TiHCl (R-3m) by r2SCAN+rVV10 => ρ_calc 3.59 g/cm³, decomposition energy (negative if stable) 51 meV per atom, cohesion energy 4.02 eV/atom, total density of states (TDOS) at E_F 0.42 per eV per atom